Calculated properties

monoclinic FeGaMn<sub>4</sub> in C2/m, monoclinic / DFT-r2SCAN / Ga 4p electron count per atom (filled states): 2.9 / band center ε_4p − E<sub>F</sub> of occupied Ga states: -3.58 eV
triclinic Ca<sub>3</sub>Cr<sub>3</sub>O<sub>16</sub>P<sub>4</sub> in P-1, triclinic / r2SCAN+U / N<sub>V</sub> (300 K): 7e+20 per cm³ / spacing between the uppermost valence band and the next one of like spin: 0.00 eV / energy separation between the spin-up and spin-down valence-band maxima: 0.32 eV
hexagonal Ga<sub>9</sub>Rh<sub>2</sub>Sr in P6/mmm, hexagonal / DFT-r2SCAN / real permittivity ε′ at 633 nm: -4.2 / imaginary part of the relative permittivity at 633 nm: 40
monoclinic Al<sub>3</sub>N<sub>3</sub>Ti<sub>2</sub>V<sub>4</sub> in C2/c, monoclinic / DFT-r2SCAN / partial DOS of Ti 3d states at E<sub>F</sub> per eV and Ti atom: 0.51 / partial DOS of V 3d states at E<sub>F</sub> per eV and V atom: 0.86 / partial DOS of Al 3p states at E<sub>F</sub> per eV and Al atom: 0.071 / partial DOS of N 2p states at E<sub>F</sub> per eV and N atom: 0.055
gamma-CuI in F-43m, cubic / r2SCAN+rVV10 / E(VB) − E(VB−1): 0.00 eV
TiV3Mo3 in P-1 / DFT-r2SCAN / elastic shear modulus: 61.6 GPa / Young's modulus (Y): 167 GPa / lateral contraction ratio ν: 0.36 / crystal density: 7.88 g/cc / bulk modulus: 192 GPa / universal anisotropy factor A<sub>U</sub>: 0.69
monoclinic BaIn<sub>2</sub>Sb<sub>4</sub>Sr<sub>2</sub> in C2/m, monoclinic / r2SCAN+rVV10 / bulk modulus B<sub>0</sub>: 36 GPa
monoclinic C<sub>7</sub>H<sub>10</sub>O<sub>6</sub> in P2<sub>1</sub>, monoclinic / r2SCAN+rVV10 / m<sub>e</sub>* (DOS): 8.4 m_0 / conduction band effective density of states N<sub>c</sub> at 300 K: 6.1e+20 per cm³ / CB1–CB2 separation: 0.00 eV / density of states effective mass of holes: 21 m_0 / N<sub>V</sub> (300 K): 2.5e+21 per cm³ / E(VB) − E(VB−1): 0.00 eV
orthorhombic Cu<sub>3</sub>GaY<sub>4</sub> in Pmm2, orthorhombic / DFT-r2SCAN / Bader partial charge averaged over Y sites: 1.51 e / Bader partial charge averaged over Cu sites: -1.49 e / Bader partial charge averaged over Ga sites: -1.58 e
tetragonal CrNb<sub>3</sub>W<sub>4</sub> in P4/mmm, tetragonal / DFT-r2SCAN / elastic constant C<sub>11</sub>: 420 GPa / elastic constant C<sub>12</sub>: 171 GPa / elastic constant C<sub>13</sub>: 170 GPa / elastic constant C<sub>33</sub>: 423 GPa / elastic constant C<sub>44</sub>: 76.7 GPa / elastic constant C<sub>66</sub>: 77.4 GPa
Li2CN2 in I4/mmm / r2SCAN shifted to the HSE06 gap / direct absorption edge (α = 1 μm⁻¹): 6.67 eV / calculated optical absorption onset relative to E<sub>g</sub>: 1.78 eV / direct absorption edge (α = 10 μm⁻¹): 6.74 eV / α<sub>dir</sub>(589 nm): 0.00 per μm / ideal solar cell efficiency for a 0.5 μm thick absorber with direct absorption only: 0.0 %
hexagonal BaMo<sub>3</sub>Se<sub>3</sub> in P6<sub>3</sub>/m, hexagonal / DFT-r2SCAN / elastic constant C<sub>11</sub>: 77.7 GPa / elastic constant C<sub>12</sub>: 40.9 GPa / elastic constant C<sub>13</sub>: 31.1 GPa / elastic constant C<sub>33</sub>: 221 GPa / elastic constant C<sub>44</sub>: 38.4 GPa